Computed values

DD-RSH-CAM gives a Se vacancy in BaB<sub>2</sub>Se<sub>4</sub> (#66) (Wyckoff site 8k, x = 0.25, y = 0.25, z = 0.14) (remark: further charges may be stable) a transition level above valence band (+2/+1) of 1.58 eV, a transition level below conduction band (+2/+1) of 1.45 eV, a transition level above valence band (+1/0) of 1.63 eV and a transition level below conduction band (+1/0) of 1.41 eV.